Calculated properties

Task: estimate the MACE-MPA-0 (machine-learned potential) result for Hf3AuCu2Zn3 [P-62m] (remark: doubtful: it relaxed to a cell whose proportions differ from the given one's by over 8%; without LO-TO splitting).
Answer: top optical phonon 198 cm-1

Q: What does DFT (LDA) give for monoclinic BiCdI [No. 11]?
A: The mean electron mass is 0.18 m_e.

Task: estimate the DFT-PBEsol result for monoclinic NiCoSi2 [No. 4] (shear strain of +3.6% between the [010] and [001] directions).
Answer: density of states within about 0.2 eV of the Fermi level 0.408 states/eV per atom, energy relative to the unstrained cell 4.431 meV/atom and shear stress 3.612 GPa

Task: estimate the rev-vdW-DF2 result for monoclinic AuNCO [No. 6].
Answer: lowest optical phonon at the zone centre (negative if imaginary) 23.76 cm⁻¹, onset of strong absorption (10 per μm) 1.771 eV, reflectance at 589 nm 27.34 %, refractive index at 589 nm 3.029, extinction coefficient at 589 nm 0.664 and refractive index at 193 nm 1.190

Task: estimate the SevenNet-l3i5+D3(BJ) (machine-learned potential) result for rhombohedral Ge2S3H2 [No. 148] ((0001)-plane biaxial strain: -1.5%) (remark: doubtful: it relaxed to a cell whose proportions differ from the given one's by over 8%).
Answer: volume 19 Å³/atom

Q: What does DFT-PBEsol give for rhombohedral Ca2TlKBr6 [No. 146]?
A: The mean electron mass is 0.74 m_e.

As measured, unstrained WO3 (P21/c) has a smallest direct gap of 3.5 eV (direct optical gap, photoelectrochemical).
Q: What does r2SCAN50 give for WO3 [P4/nmm] (+2.25% shear strain between [100] and [001])?
A: The calculated smallest direct gap is 4.726 eV.

Task: estimate the SOGGA11 result for triclinic TiSOCl6 [No. 2] ((001)-plane biaxial strain: -3%).
Answer: hole mass (harmonic mean over directions) 2.830 m_e

Q: What does DFT (LDA) give for tetragonal ordered Cd0.2Hg0.8Se [No. 82]?
A: The bulk modulus is 70 GPa.

Task: estimate the DFT-PBEsol result for VPt [Pm-3m] (on the lattice of TiPt) (remark: doubtful: two programs disagree under PBEsol).
Answer: reflectance at 589 nm 51.13 %, refractive index at 589 nm 1.620, refractive index at 193 nm 1.549 and extinction coefficient at 193 nm 2.100

Measurements on MnB2 (P6/mmm) find a formation enthalpy of -94.14 kJ/mol (298 K).
Q: What does MS0 give for hexagonal MnB2 [No. 191]?
A: The energy of formation is -0.3 eV/atom.

Task: estimate the DFT-PBEsol result for tetragonal Ga4Co3Mn [No. 123] (remark: without LO-TO splitting).
Answer: top optical phonon 264 cm-1

Q: What does MACE-MPA-0 (machine-learned potential) give for monoclinic NiRhPd3 [No. 8]?
A: The energy of formation is 0.1 eV/atom.

Q: What does GAM give for trigonal Al2FeMn4O [No. 164] (remark: doubtful)?
A: The energy of formation is -0.3 eV/atom.

Task: estimate the PET-OMat-S (machine-learned potential) result for trigonal Ni2CoV2Si4 [No. 156].
Answer: elastic constant C44 72.07 GPa, Poisson's ratio (Hill average) 0.359, longitudinal speed of sound in a polycrystal 6.438 km/s, transverse speed of sound in a polycrystal 3.021 km/s and elastic Debye temperature 425.0 K

Task: estimate the DFT-PBEsol result for Fe13Ge3 [Pm-3m] (+0.75% uniaxial strain along [110]).
Answer: volume 11 Å³/atom